r2SCAN+rVV10 run on hydroxylated α-Al₂O₃(0001) slab carrying 15.3 bridging OH groups per square nanometer of surface, W atom (bonded to O and 4 Cl, and to O of the surface) of intact adsorbed WOCl4, areal coverage of 0.73 per square nanometer (remark: a bond of the surface opens) finished: bond length W-O = 1.70 Å, shortest bond length W-Cl = 2.29 Å, longest bond length W-Cl = 2.46 Å, bond length W-O (to the surface) = 2.01 Å, height above the adsorbate-free surface's top heavy atom = 2.7 Å
r2SCAN+rVV10 run on W(110), with half a layer of O in threefold hollows (2×1), surface W atom (bonded to O and 10 W, and to C of the adsorbate; 1.1 Å below the adsorbate-free surface's top heavy atom) beside reacted HCOOH (split into CH2O (on W) and O (on W)), coverage 0.88 per nm² (remark: other products may be lower) finished: bond length W-O = 2.16 Å, shortest bond length W-W = 2.61 Å, longest bond length W-W = 3.25 Å, bond length W-C (to the adsorbate) = 2.10 Å